With r²SCAN, we obtain for pyrochlore Lu2V2O7 in Fd-3m, cubic (external pressure of 8 GPa) a volume of 10.7 Å³/atom.

With r²SCAN, we obtain for Ti8Ir intermetallic in I4/mmm, tetragonal (external pressure of 12 GPa) a volume of 15.2 Å³/atom.